Calculated properties

Q: What does DFT-LDA give for Cu2AuGaSe4 (I-42m) (biaxial ε∥ = -1%, (100) plane) (remark: doubtful: the average over energy may be far from the value at the Fermi level itself, and can even change the other way)?
A: The mean density of states in a window of roughly ±0.2 eV centred on EF is 0.608 states/eV per atom.